r2SCAN predicts that Er3As5O12 (P1) has a volume of 14.4 Å³/atom.
r2SCAN gives WGa<sub>2</sub> (P6<sub>2</sub>22, No. 180) a volume of 15.2 Å³/atom.
r2SCAN gives the (0001) surface of Hf4AsN4Te (P63/mmc) a surface energy of 0.44 J/m2.
r2SCAN gives Sc<sub>3</sub>Zr<sub>2</sub>N (P6<sub>3</sub>/mmc, No. 194) (remark: the magnetic order is undecided) a largest atomic moment of 0.25 μB, a magnetisation of 0.00 T, a size of the spin polarisation at Fermi level of 14 % and a lead of parallel spins over the best other order of 0.0 meV per magnetic atom.
r2SCAN+rVV10 predicts that SrZrSb (I4/mmm, No. 139) (remark: the magnetic order is undecided) has a largest atomic moment of 0.08 μB, a magnetisation of 0.03 T, a size of the spin polarisation at Fermi level of 6 % and a lead of parallel spins over the best other order of 3 meV per magnetic atom.
r2SCAN predicts that Al4Si13C15PN3 (P3) has a formation energy of -0.48 eV/atom.
r2SCAN predicts that the (111) surface of half-Heusler NbIrGe (F-43m) (remark: may be polar) has a surface energy of 2.13 J/m2.
PBEsol predicts that a NaLiHfZr<sub>3</sub>N<sub>6</sub>(2-1-14) slab (P3<sub>1</sub>12, No. 151) has an ionization potential of 4.00 eV.
HSE06 predicts that Sr<sub>3</sub>W<sub>2</sub>O<sub>9</sub> (C2/c, No. 15) has a least vertical distance from the electrons' band to the next, near its edge, in HSE06, up to 5 eV of 0.00 eV.
r2SCAN gives ZrVCu<sub>4</sub> (F-43m, No. 216) a density of 7.86 g/cm³, an energy above competing phases of 44 meV/atom, a cohesive energy of 4.42 eV/atom and a states at Fermi level of 0.48 per eV per atom.
r2SCAN gives a HfZr<sub>2</sub>O<sub>6</sub>(3 1 0) slab (P2<sub>1</sub>/c, No. 14) a surface energy of 1.50 J/m2.
r2SCAN gives Tl<sub>2</sub>WO<sub>4</sub> (C2, No. 5) a volume of 19.7 Å³/atom.
r2SCAN+rVV10 gives MgNiAl<sub>6</sub>V<sub>8</sub>O<sub>32</sub> (R3, No. 146) a formation energy of -2.60 eV/atom.
r2SCAN predicts that TiAu<sub>2</sub>Al<sub>5</sub> (Pmma, No. 51) has a formation energy of -0.28 eV/atom.
r2SCANh predicts that CuMg23Cd7InO32 (Cm) has a volume of 12.8 Å³/atom.
r2SCAN+rVV10 predicts that a PtTlPb(3 3 1) slab (F-43m, No. 216) has a surface energy of 0.77 J/m2.
HSE06 predicts that Li<sub>2</sub>TbYTe<sub>4</sub> (Cm, No. 8) (remark: 4f levels left out) has a computed band gap of 1.28 eV.
r2SCAN predicts that ordered Hf<sub>0.25</sub>Ti<sub>0.75</sub>Ir (I4/mmm, No. 139) has a magnetic moment of 0.00 μB/atom.
r2SCAN+U predicts that CaV2O4 (Fddd) has a shear modulus of 31 GPa and a Young's modulus of 85 GPa.
r2SCAN+rVV10 gives CaMg3CdTe5 (P21) a formation energy of -1.03 eV/atom.
HSE06 predicts that SrSnN<sub>2</sub> (R-3m, No. 166) has a computed least direct gap of 2.22 eV and a computed band gap with spin-orbit coupling of 2.22 eV.
r2SCAN gives Co<sub>4</sub>AgSb<sub>12</sub> (Im-3, No. 204) a density of 7.96 g/cm³, an energy above competing phases of 71 meV/atom, a cohesive energy of 3.12 eV/atom and a states at Fermi level of 0.30 per eV per atom.
band alignment in G0W0 (on r2SCAN's bands) gives a Ga<sub>2</sub>AlS<sub>4</sub>(0001) slab (R-3m, No. 166) an ionisation energy by G0W0 of 8.62 eV and an electron affinity by G0W0 at the most stable face of 5.56 eV.
r2SCAN predicts that the (100) surface of PdSe (P42/m) has a work function of 5.31 eV.